With DFT-r2SCAN, we obtain for the La-Lu-Ni-Al compound LaLuNi$_{2}$Al$_{4}$ (space group Amm2, orthorhombic) a resistivity times mean free path along worst axis of 28.7 ×10⁻¹⁶ Ω m². Calculations on the lanthanum molybdenum carbide La$_{3}$MoC$_{3}$ (space group Cmcm, orthorhombic) with DFT-r2SCAN yield a resistivity times mean free path along worst axis of 105 ×10⁻¹⁶ Ω m². Calculations on Ta2Se3 (space group C2/m) with r2SCAN+rVV10 yield a resistivity times mean free path along worst axis of 131 ×10⁻¹⁶ Ω m². With DFT-r2SCAN, we obtain for the Y-Ag-Zn compound Y$_{5}$Ag$_{4}$Zn (space group P4/mmm, tetragonal) a resistivity times mean free path along worst axis of 20.0 ×10⁻¹⁶ Ω m². With DFT-r2SCAN, we obtain for the Cu-Zn compound CuZn$_{5}$ (space group Cm, monoclinic) a resistivity times mean free path along worst axis of 11.1 ×10⁻¹⁶ Ω m². Calculations on Sc3RhAl3Sn2 (space group P-62m) with DFT-r2SCAN yield a resistivity times mean free path along worst axis of 29.3 ×10⁻¹⁶ Ω m². With DFT-r2SCAN, we obtain for the strontium gold germanide Sr$_{3}$Au$_{2}$Ge$_{2}$ (space group C2/m, monoclinic) a resistivity times mean free path along worst axis of 78.8 ×10⁻¹⁶ Ω m². With r2SCAN+rVV10, we obtain for the lanthanum magnesium gallium selenide La$_{2}$MgGaSe$_{5}$ (space group Cmc2$_{1}$, orthorhombic) a resistivity times mean free path along worst axis of 362 ×10⁻¹⁶ Ω m². Calculations on the La-Ag-Al compound La$_{6}$AgAl$_{5}$ (space group Cmmm, orthorhombic) with DFT-r2SCAN yield a resistivity times mean free path along worst axis of 30.1 ×10⁻¹⁶ Ω m². With DFT-r2SCAN, we obtain for the Hf-Pd-Au compound Hf$_{3}$Pd$_{12}$Au (space group P4/mmm, tetragonal) a resistivity times mean free path along worst axis of 45.9 ×10⁻¹⁶ Ω m². Calculations on Ba8Pt2Ag3 (space group C2/m) with DFT-r2SCAN yield a resistivity times mean free path along worst axis of 47.5 ×10⁻¹⁶ Ω m² and a spin polarisation of current of 21 %. With DFT-r2SCAN, we obtain for Pd6CuZn2 (space group Fmmm) a resistivity times mean free path along worst axis of 11.3 ×10⁻¹⁶ Ω m².